DFT results

| Crystal | Space group | Functional | Result |
|---|---|---|---|
| C12H9N3O2S | P-1 | r2SCAN+rVV10 | distance to the next valence band 0.17 eV |
| Mg30ZnNbO32 | P4/mmm | DFT-r2SCAN | other spins edge below the valence band top 3.76 eV; other spins edge above the conduction band bottom 0.11 eV |
| Ca2PtGa | P21/m | DFT-r2SCAN | energy of formation -0.80 eV per atom |
| LaMoMnSi2 | I-4m2 | DFT-r2SCAN | absorption of a small sphere in water (400 to 700 nm) 14 μm²/μm³; absorption of a small sphere in water (700 to 1350 nm) 4.6 μm²/μm³ |
| Ce7Rh3 | P63mc | DFT-r2SCAN | energy of formation -0.49 eV per atom |
| In8Te12S3 | C2/c | r2SCAN+rVV10 | distance to the next valence band 0.00 eV |
| BiSe2Br4 | P-1 | r2SCAN+rVV10 | volume 33.5 Å³ per atom |
| AgAlSe2 | R-3m | r2SCAN shifted to the HSE06 gap | computed onset above band gap 0.42 eV; onset of direct absorption at 10 per μm 3.30 eV; direct absorption at 589 nm 0.00 per μm; efficiency of an ideal solar cell 0.5 μm thick by direct absorption 13.0 % |
| Cs2Tl3InBr6 | C2/m | r2SCAN+rVV10 | computed least direct gap with spin-orbit coupling 2.54 eV |
| LaSc5In6 | Immm | DFT-r2SCAN | states at the Fermi level per eV per atom of its element (La 5d) 0.78; states at the Fermi level per eV per atom of its element (La 4f) 0.11; states at the Fermi level per eV per atom of its element (Sc 3d) 0.83; states at the Fermi level per eV per atom of its element (In 5s) 0.045; states at the Fermi level per eV per atom of its element (In 5p) 0.17 |
| Ba2LaWO6 | P21/c | r2SCAN+U | hole mass (at 2° from the normal to the ab plane) 2.8 m_e; hole mass (at 2° from a) 6.0 m_e; hole mass (along b) 7.8 m_e |
| MgCoRuO6 | P-31c | r2SCAN+U | field gradient Vzz (Mg) 0.04 ×10²¹ V/m²; field gradient Vzz (Co) -0.22 ×10²¹ V/m²; field gradient's asymmetry (Co) 0.00; quadrupole coupling size (Co) 2.27 MHz; highest NQR line (Co) 0.487 MHz; field gradient Vzz (Ru) 5.66 ×10²¹ V/m² |
| Ni8AlSi2 | Immm | DFT-r2SCAN | states at the Fermi level 0.46 per eV per atom |
| Sr2Pt4BiAs3 | P-4m2 | DFT-r2SCAN | resistivity times mean free path along worst axis 39.1 ×10⁻¹⁶ Ω m² |
| Zr3NbC4 | R-3m | DFT-r2SCAN | resistivity times mean free path along worst axis 19.3 ×10⁻¹⁶ Ω m² |
| Ag6Zn2Al3 | R-3m | DFT-r2SCAN | volume 16.3 Å³ per atom |